First-principles data

With r²SCAN, we obtain for Cu₃BS₄ (No. 121) a formation energy from the elements of -0.40 eV per atom.
Calculations on Hf₃GaN₂ (No. 194) with r²SCAN yield a formation energy from the elements of -1.43 eV per atom.
With OFR2, we obtain for Zr₄CN₃ (No. 166) a formation energy from the elements of -1.74 eV per atom.
With r²SCAN, we obtain for PbPdPr (No. 189) a formation energy from the elements of -0.81 eV per atom.
With r²SCAN, we obtain for LaHf2N3 (P-3m1) a formation energy from the elements of -1.85 eV per atom.
With r²SCAN, we obtain for Pd₂SmGe₂ (No. 139) a formation energy from the elements of -0.87 eV per atom.
Calculations on Au₂Gd (No. 139) with r²SCAN yield a formation energy from the elements of -0.85 eV per atom.
With r2SCAN+rVV10, we obtain for Zn₂BaO₃ (No. 71) a formation energy from the elements of -2.09 eV per atom.